Calculated properties

hexagonal PuH₃ (plutonium(III) hydride) in P6₃/mmc by SevenNet-l3i5 (machine-learned potential) -> E_form -0.41 eV per atom; vs measured: PuH3 (phase not stated): formation enthalpy -33 kcal/mol (298 K)
trigonal Co-Pd-Au-In compound CoPdAu₂In in P3m1 by PBEsol -> lattice constant a 4.247 Å, unit cell dimension c 5.615 Å, crystallographic density Dx 12.76 g/cc, mean NN distance 2.650 Å